Simulation summary

The (100) surface of HfGeO4 (Cmmm) (16.5 Å film) was studied in PW91, where its theoretical min. direct gap equals 0.751 eV.

Within DFT-PBEsol, a neutral Zr vacancy in a sheet of ZrS2 (under -0.75% of biaxial strain in its plane, 36-atom cell) (remark: doubtful: the moment doesn't fit the electron count, so bands are partly filled on this k-mesh) is found to have a net magnetic moment of the simulation cell (spin only) of 3 Bohr magnetons and a maximum local spin moment of 0.308 Bohr magnetons.

Within DFT-PBE, a Se atom occupying a Te lattice site (site 3 of 3) in Mg4STe3 (No. 156) (1 out of 12) is found to have an a-axis length of 4.446 angstrom, a c-axis lattice parameter of 14.43 angstrom, a mean dopant-site bond length (CN = 4) of 2.617 angstrom and a relative change in mean atomic volume of -1.598 %.

An Ag atom occupying a Pt lattice site in Fe6PtPd (No. 123) (1 out of 4) was studied in DFT-PBE, where its energy of substitution equals 1.62 eV.

MnRuP2 (100) (No. 31) (d_slab = 8.9 Å) was studied in DFT-PBE (remark: doubtful), where its work function equals 4.63 eV.

WMoS2Te2 (Cm) was studied in r2SCAN+D3(BJ), where its theoretical min. direct gap equals 1.251 eV.

An As atom occupying a Se lattice site (site 2 of 2) in Cd3S2Se (No. 156) (16.7% As-doped) was studied in DFT-PBE, where its theoretical widest DOS gap near the Fermi level EF equals 0.340 eV and its theoretical highest occupied to lowest unoccupied eigenvalue gap equals 0.000 eV.

Within SevenNet-l3i5 (machine-learned potential), Zn2PBr (No. 3) is found to have a heat of formation of -0.41 eV per atom.

Within DFT-r2SCAN, a neutral missing Te atom (site 3 of 4) in Cd3Zn3Se2Te4 (No. 156) (supercell of 36 atoms) is found to have a theoretical widest DOS gap near the Fermi level EF of 0.690 eV and a theoretical highest occupied to lowest unoccupied eigenvalue gap of 0.690 eV.

Within DFT-PBEsol, a nanosheet of Hf2ZrNb2S10 is found to have a density of electronic states g(E) within roughly 0.4 eV on either side of the Fermi level of 0.307 states/eV per atom.

The (11-20) surface of PbSnSSe (R3m) (6.3 Å film) was studied in DFT-PBE, where its ionization energy equals 4.20 eV.

A neutral missing Cl atom in yttrium oxychloride (No. 129) (supercell of 24 atoms) was studied in DFT (LDA), where its mean radial displacement of the defect's first coordination shell (positive outward) equals -0.029 angstrom and its maximum host-atom displacement Δr_max equals 0.131 angstrom.

The (010) surface of W2Mo3 (Fmmm) (8.9 Å film) was studied in PET-OMat-S (machine-learned potential), where its surface energy γ equals 2.94 J m⁻².

B2 MgAg (110) (d_slab = 13.9 Å) was studied in DFT-PBE (remark: doubtful: it includes the strain energy of another functional's geometry), where its surface energy γ equals 0.87 J m⁻².

Within DFT-PBE, a N atom occupying a C lattice site (site 2 of 3) in Ti8C5 (No. 166) (1 out of 10) is found to have an a-axis length of 6.113 angstrom, a c-axis lattice parameter of 14.87 angstrom, a mean dopant-site bond length (CN = 6) of 2.151 angstrom and a relative change in mean atomic volume of -0.681 %.

In2BrCl (No. 6) was studied in DFT-r2SCAN (remark: doubtful: the cell and its end members may not have kept one structure), where its InBr–InCl mixing energy (Cmcm endmembers as reference) equals 6.946 meV per atom.